[revPBE] ZrHfSr2O6 (space group P4/mmm, #123) (remark: doubtful: it includes the strain energy of another functional's geometry): formation energy from the elements = -3.27 eV atom⁻¹
[LDA] Ge4SSe2Te (space group Pm, #6), +4.5% uniaxial deformation along [001], cell otherwise fixed (remark: doubtful): reciprocal of the direction-averaged inverse hole effective mass = 0.635 m_0
[LDA] manganous sulfide (MnS) (space group P63/mmc, #194), at 7.5 gigapascals: calculated electronic band gap = 0.00 eV
[PBEsol] cubic double perovskite strontium nickel tungstate, (111) biaxial strain, ε∥ = -2.4%, ε⊥ = 0 (remark: doubtful): reciprocal of the direction-averaged inverse hole effective mass = 0.675 m_0
[PBEsol] PbSc2S4 (space group Pnma, #62), (001) biaxial strain, ε∥ = +2.4%, ε⊥ = 0: average nearest-neighbor distance = 2.629 Å, shortest center-to-vertex distance in the S coordination polyhedron = 2.542 Å, distance from S to its farthest first-shell neighbor = 2.686 Å
[SCAN] SnSi3 (space group Pmma, #51): N(E) within ~0.2 eV of EF = 0.126 states/eV per atom
[PET-OMat-S (machine-learned potential)] Ti4CrN3 (space group P63/mmc): lowest zone-center optical phonon frequency (negative if imaginary) = 44.07 cm⁻¹
[r²SCAN] CrAg2GeO5 (space group P4/nmm, #129): maximum site-projected spin moment = 2.450 μ_B